Computed values

1. Hg2 Mg1 S4 Se2 Zn3 (space group Pm, #6): PBEsol cell volume per atom 22.7 Å^3/atom
2. Au3 Cu5 (space group Cmmm, #65), (001) biaxial strain, ε = -2.4%: r2SCAN lattice parameter a 7.296 angstrom, cell parameter along the b axis 7.536 angstrom, c 3.965 angstrom, ρ_calc 13.84 g/cm3, average nearest-neighbor distance 2.594 angstrom, shortest Cu nearest-neighbour distance 2.565 angstrom